DFT (PBE) run on magnesium germanium nitride (P3m1, No. 156) finished: elastic constant C44 = 55.63 GPa, Poisson's ratio (Hill average) = 0.267, longitudinal speed of sound in a polycrystal = 7.250 km/s, transverse speed of sound in a polycrystal = 4.088 km/s, elastic Debye temperature = 586.2 K
DFT-LDA run on diiron arsenide (P4/nmm, No. 129) finished: net moment = 0.0 μB per atom
HSE06@PBE run on SnCdO2 (P4mm, No. 99), at a pressure of 1.5 GPa finished: calculated smallest direct gap = 1.417 eV
PET-OMat-S (machine-learned potential) run on Ga2AlSb3 (I-4m2, No. 119) finished: shear modulus (Hill average) = 29.83 GPa, Young's modulus (Hill average) = 73.92 GPa, elastic constant C11 = 91.73 GPa, elastic constant C12 = 16.86 GPa, elastic constant C13 = 33.27 GPa, elastic constant C33 = 74.88 GPa
DFT (PBEsol) run on W2MoO9 (Cmmm, No. 65) finished: shear modulus (Hill average) = 113.1 GPa, Young's modulus (Hill average) = 280.6 GPa
MACE-MPA-0 (machine-learned potential) run on Mg2SnGeO6 (R3, No. 146) (remark: without LO-TO splitting) finished: top optical phonon = 677 cm⁻¹
Stillinger-Weber (force field) run on wurtzite cadmium(II) telluride (P6_3mc, No. 186) finished: lowest optical phonon at the zone centre (negative if imaginary) = 53.30 cm⁻¹
r2SCAN meta-GGA run on PdFe3 (Fm-3m, No. 225) finished: density of states within about 0.2 eV of the Fermi level = 0.628 states/eV per atom, mean Fermi velocity = 3.671 10⁵ m/s, spin polarisation near the Fermi level = -59.37 %, largest spin moment on one atom = 3.077 μB